crystal, space group, system, functional, remark, IP [eV], experimental value
SrCu2O3, Cmmm, "(100) surface, 4.0 Å film", PBE, -, 4.5, -
Sn₂AsPCl₂, Pm, "two-dimensional crystal, 1L nanosheet", PBEsol+D3(BJ), doubtful, 5.7, -
BiSbSeTe₂, C2/m, "two-dimensional crystal, 2-layer stack", rSCAN, -, 5.0, -
Zn₂PI, -, "S-on-P substitution in a sheet, 1/9 substitution", PBE, doubtful, 3.9, -
ordered Mg₀.₅Zn₀.₅O(010) slab, Pmmn, slab thickness = 4.2 Å, PBEsol, -, 5.3, -
alpha-germanium(001) slab, -, "hydrogen-terminated film, 11.5 Å thick", HSE06, -, 5.0, -
wurtzite GaSb, P63mc, "(11-20) surface, 12.8 Å film", PBE+D3, -, 4.5, GaSb (F-43m): ionisation energy = 4.91 eV
yttrium niobate (YNbO₄), P2₁, "(100) facet, slab thickness = 5.1 Å", PBEsol, -, 6.8, -